First-principles data

SiO$_{2}$ (P-4)
functional: DFT (PBEsol)
net magnetic moment μ: 0.0 μB/atom

Nb$_{2}$OF$_{4}$ (Im-3m)
functional: r2SCAN meta-GGA
crystallographic density D$_{x}$: 5.24 g/cc
energy above the convex hull of competing phases: 258 meV atom⁻¹
cohesion energy: 5.51 eV atom⁻¹
D(E$_{F}$): 0.34 per eV per atom

GaPHI (P3m1)
functional: HSE06+D3
calculated smallest valence-to-conduction band separation at the same k-point: 1.48 eV
calculated E$_{g}$^SOC: 1.12 eV
crystallographic density D$_{x}$: 4.30 g/cc
energy above the convex hull of competing phases: 48 meV atom⁻¹

Ti$_{3}$CN (C2/m), spin-orbit: if heavy
functional: phonons alone in r²SCAN, at 300 K
phonon-limited electrical resistivity at 300 K (r2SCAN, including any spin-orbit correction): 31.48 micro-ohm cm
electron mean free path λ at 300 K (r2SCAN, with any SOC correction): 8.2 nm

BaNiO3 (Pnma), temperature: 300
functional: r2SCAN meta-GGA
largest principal value of the r2SCAN BTE lattice thermal conductivity tensor at 300 K: 40.72 W/(m K)
isotropic average of the lattice thermal conductivity tensor at 300 K without isotopic disorder (phonon Boltzmann equation, r2SCAN meta-GGA): 17.20 W/(m K)
relative weight of four-phonon processes in the scattering of heat-conducting phonons at 300 K (r2SCAN Boltzmann transport): 10.3 %
MFP below which phonons contribute 50% of κ$_{lat}$ at 300 K (r²SCAN, BTE): 22.9 nm
lattice thermal conductivity along the a axis at 300 K from the Boltzmann transport equation with r2SCAN: 40.72 W/(m K)
κ$_{lat}$,b (300 K, BTE, r2SCAN): 3.23 W/(m K)

TaNb$_{2}$Se (P4/nmm)
functional: DFT (PBEsol)
enthalpy of formation: -0.4 eV atom⁻¹

Cu$_{2}$MgPtO$_{4}$ (Cmmm)
functional: r²SCAN+U
maximum local magnetic moment: 0.62 μ_B
saturation magnetisation μ_0M_s: 0.00 T
magnetic energy difference ΔE = E$_{other}$ − E$_{FM}$ (lowest-energy other order): -9.2 meV per magnetic atom

In3GaSe4 (P3m1)
functional: HSE06 hybrid DFT
calculated band gap: 1.3 eV